According to rev-vdW-DF2 with HSE06 band edges, substitutional vanadium on the In site in monoclinic ordered In₀.₁₂₅Al₀.₈₇₅N in Cm (an ordered alloy, with the pure elements as reservoirs) (remark: not checked against measurements) has a formation energy with the Fermi level at midgap of -1.89 eV and a q minimizing the formation energy E_f(q) at E_F = E_g/2 above the VBM of 1 e.